* PmP2O6Br (P-1, no. 2): r²SCAN+rVV10 volume 16.2 Å^3/atom